Crystal & Symmetry & System & Method & Remark & Result \\
\hline
a-In–Ga–Zn–O with cation ratio In:Ga:Zn = 1:2:1 & - & O atom (bonded to 1 Ga and 3 Zn; 3.62 Å from the defect) at interstitial H (charge +1; as a hydroxyl; nearest metals Ga at 2.4 Å, Ga at 2.4 Å, Zn at 2.4 Å, Ga at 2.7 Å and Zn at 2.8 Å) & HSE06 on r²SCAN geometries & such values missed their lab check; a learned potential made the glass & nuclear quadrupole coupling constant C_Q of ¹⁷O -2.31 MHz \\
α-quartz silica & - & Si-site Ga (GaSi), charge 0, spin 1/2, about C1 symmetry, nucleus: O with 2 Si at 1.59 to 1.63 Å, 2.54 Å from the atom with the most spin & r²SCAN on HSE06 geometries & HSE06, which gave the structure, may spread the hole too far; in a test radical the isotropic part was over 25% off the all-electron value & ¹⁷O isotropic hyperfine coupling constant -7.98 MHz; uniaxial hyperfine constant b of the oxygen-17 nucleus (A∥ = a + 2b) -16.0 MHz \\
CH3CH2I adsorbate on Ru(0001) precovered with ethylcyclopentadienyl at an areal density of 1.9 nm⁻² & - & A = 1.59 nm² & rev-vdW-DF2 & this method missed its lab check on clean surfaces; the clean surface's cell may differ in width & weakening of adsorption relative to the clean surface (positive if weaker) 0.20 eV \\
amorphous InGaZnO4 of low density (4.75 g/cm³) & - & Zn atom (neighbours O at 1.93, 1.98, 2.04 and 2.09 Å; nearest metal Ga at 2.99 Å; 2.55 Å from the defect) at interstitial H (charge +1; as a hydroxyl; nearest metals Zn at 2.4 Å, In at 2.5 Å, Zn at 2.6 Å, Ga at 3.3 Å and Ga at 3.7 Å) & LAK ΔSCF on r²SCAN geometries & not checked against measurements; a learned potential made the glass; without the cell's charged background, about 0.2 eV higher per unit of positive charge & Zn 2p chemical shift in binding energy, referenced to the average of all Zn sites in the defect-free film 0.03 eV \\
Ce-doped o-ZrO2 (Pca2₁) at 12.5% cation substitution with clustered dopants & - & free of stress, Zr28Ce4O64 per cell, easiest unconstrained route found for 180° polarization switching in 32 formula units & r²SCAN+rVV10 & not checked against measurements & barrier height for polarization switching 20.5 meV per formula unit \\
amorphous Si3N4 with 4.3 NH2 and 4.3 NH per nm² & - & reaction AcOH → OAc* + H* (by O-H scission, opening one of the surface's Si-N bonds; AcOH = acetic acid), 1.16 nm² cell & rev-vdW-DF2//r²SCAN+rVV10 & not checked against measurements; its edge-sharing tetrahedra may be unusually reactive; one patch of a glass that a learned potential made; the slab has a lower form & reaction energy from the separated reactants to the adsorbed products -1.13 eV \\
zinc oxide & - & defect pair of a missing Zn atom and Zn-site Ga (VZn–GaZn), charge 0, spin 1/2, about C1 symmetry, nucleus: Zn with 4 O at 1.97 to 1.98 Å, 3.55 Å from the atom with the most spin & DD-PBE0 on HSE06 geometries & the isotropic part lacks core polarization & isotropic hyperfine coupling constant of ⁶⁷Zn -1.88 MHz; ⁶⁷Zn dipolar hyperfine coupling T (A∥ = a_iso + 2T) -0.12 MHz \\
monoclinic hafnium oxide & P2_1/c & Hf-site Mo (MoHf), -1 charge state, S = 3/2, symmetry close to C1 & PBEsol on HSE06 geometries & - & spin population summed over all Hf atoms 0.13 electrons; spin population summed over all Mo atoms 2.29 electrons; spin population summed over all O atoms 0.59 electrons \\